Simulation summary

cubic Ag<sub>3</sub>Sn<sub>2</sub>Ge<sub>3</sub>P<sub>6</sub> in I-43m (temperature: 300, bands: hse06, doping: 18) was studied in Boltzmann transport at a constant relaxation time (r²SCAN's bands fitted to HSE06's, with spin-orbit coupling), where its thermoelectric power from the band structure alone at a hole density of 10¹⁸ cm⁻³ and 300 K equals 624 μV/K, its inertial effective mass at room temperature for hole doping of 10¹⁸ cm⁻³ equals 0.62 m₀, its hole complexity factor at p = 10¹⁸ cm⁻³ and T = 300 K equals 9.4, its p-type PF_max (300 K, τ = 10 fs) equals 23.9 μW/(cm K²), its (S²σ)_max for hole doping along the highest-PF axis (CRTA, τ = 10 fs, T = 300 K) equals 23.9 μW/(cm K²) and its p-type power factor anisotropy at room temperature (best-axis peak over worst-axis value at the same doping) equals 1.0.